First-principles data

compound; space group; lab value; theory; result
orthoferrite ytterbium ferrite; Pnma; density = 8.35 g/cm³ (orthorhombic); r2SCAN+U; "theoretical density 8.33 g cm⁻³; formation energy ΔEcp relative to the most competing phases 16 meV atom⁻¹"
K3W2Cl9; P63/m; formation enthalpy = -2355 kJ/mol (298 K, combustion and solution calorimetry); r²SCAN; enthalpy of formation -1.56 eV/atom
Eu2O5; P-3m1; -; GGA-PBE; mean atomic volume 14.5 Å³/atom
VZrC; P4/nmm; -; GGA-PBE; total magnetic moment per atom 0.00 Bohr magnetons per atom